B on N's site beside a vacancy of N in free-standing monolayer h-BN; rev-vdW-DF2 (remark: the conduction band edge is a weakly bound state; such values missed their lab check); transition level below conduction band (+1/0): 3.81 eV; transition level below conduction band (0/-1): 1.25 eV
one N atom replacing one O atom in a-In2O3, at the position of a host O atom formerly bound to In (2.09 Å), In (2.14 Å) and In (2.17 Å); r2SCAN (remark: a learned potential made the glass; not checked against measurements, and a related check on crystals missed; a single hole may be bound too weakly; one site in one model); transition level below conduction band (+1/0): -0.32 eV; transition level below conduction band (0/-1): -0.17 eV; transition level above valence band (+1/0): 1.41 eV; transition level above valence band (0/-1): 1.26 eV
substitutional N on the O site in amorphous In-Zn-O (In:Zn = 1:3), O site originally coordinated by three Zn at 1.98, 2.03 and 2.04 Å and one In at 2.06 Å; HISS (remark: a learned potential made the glass; not checked against measurements, and a related check on crystals missed; one site in one model); transition level below conduction band (+1/-1): 0.89 eV; transition level above valence band (+1/-1): 1.92 eV
substitutional N on the O site in amorphous In-Zn-O (In:Zn = 5:1), site: O, original bonds: O–Zn 1.87 Å, O–Zn 1.91 Å, O–In 2.03 Å; HISS (remark: a learned potential made the glass; not checked against measurements, and a related check on crystals missed; one site in one model); transition level below conduction band (+1/-1): 0.48 eV; transition level above valence band (+1/-1): 2.45 eV
amorphous indium gallium zinc oxide (In:Ga:Zn = 5:1:6 in atomic ratio) with interstitial hydrogen, structure 5, 162 atoms per cell; HSE06 (remark: a learned potential made the glass; not checked against measurements; the RPA puts such levels lower in energy; the trap may ionise in a larger cell); transition level below conduction band (+1/-1, between each charge's most stable site): -0.58 eV
oxygen vacancy in amorphous mixed In–Zn oxide, metal ratio In:Zn = 2:1, averaged across samples; HSE06 (relaxed in HSE06) (remark: a learned potential made the glass; not checked against measurements; the RPA puts such levels lower in energy; some of its traps are shallow in r2SCAN, and may ionise in a larger cell); transition level below conduction band (+2/0, between each charge's most stable site): -0.50 eV
amorphous indium gallium zinc oxide (In:Ga:Zn = 2:1:3 in atomic ratio) with interstitial oxygen, at a site where it rests at charge 0 as a peroxide ion, with O bonded to Zn at 1.90 Å, Zn at 2.05 Å, and O bonded to Zn at 2.08 Å, Zn at 2.12 Å, In at 2.14 Å; r2SCAN (remark: a learned potential made the glass; not checked against measurements, and a related check on crystals missed; a single hole may be bound too weakly; one site in one model); transition level below conduction band (0/-1): 0.78 eV; transition level below conduction band (-1/-2): 0.88 eV; transition level above valence band (0/-1): 0.32 eV; transition level above valence band (-1/-2): 0.22 eV
O at an interstitial site in low-density amorphous InGaZnO4, ρ = 5.24 g cm⁻³, at a site where it rests at charge 0 as a peroxide ion, with O bonded to Ga at 1.93 Å, Zn at 2.25 Å, In at 2.48 Å, and O bonded to Zn at 2.11 Å, In at 2.15 Å, Zn at 2.38 Å; HISS (remark: a learned potential made the glass; not checked against measurements, and a related check on crystals missed; a single hole may be bound too weakly; one site in one model; a lower form of another sort isn't counted); transition level below conduction band (0/-1): 1.10 eV; transition level below conduction band (-1/-2): 2.05 eV; transition level above valence band (0/-1): 2.45 eV; transition level above valence band (-1/-2): 1.50 eV
interstitial H in amorphous In-Ga-Zn oxide (In:Ga:Zn = 2:1:1), 171-atom sample no. 8; HSE06 (remark: a learned potential made the glass; not checked against measurements; the RPA puts such levels lower in energy); transition level below conduction band (+1/-1, between each charge's most stable site, counting only the hydride at -1): -1.16 eV; transition level below conduction band (+1/-1, between each charge's most stable site): -0.66 eV
Cl_O in amorphous In-Ga-Zn-O (In:Ga:Zn = 10:1:1), O site originally coordinated by three In (2.08, 2.11, 2.52 Å) and one Zn (2.09 Å); HISS (remark: a learned potential made the glass; not checked against measurements; one site in one model; may include the glass's own relaxation; includes a lasting rearrangement of the glass); transition level below conduction band (+1/-1): -1.24 eV
interstitial O2 in a-InGaZnO with In:Ga:Zn = 2:1:2, at the edge of a void, settling at charge 0 as a triplet O2 molecule attached by a 2.36 Å O–Zn bond, the remaining O having zero metal coordination; DD-PBE0 (remark: a learned potential made the glass; not checked against measurements, and a related check on crystals missed; one site in one model); transition level below conduction band (0/-2): 0.64 eV; transition level below conduction band (0/-1): 0.73 eV; transition level below conduction band (-1/-2): 0.55 eV
interstitial O2 in a-InGaZnO with In:Ga:Zn = 1:3:6, next to a void, where at charge 0 it settles as molecular O2 in the triplet state, both O atoms lacking bonds to metal cations; r2SCAN (remark: a learned potential made the glass; not checked against measurements, and a related check on crystals missed; one site in one model; includes a lasting rearrangement of the glass); transition level below conduction band (0/-2): 1.05 eV; transition level below conduction band (-1/-2): 1.31 eV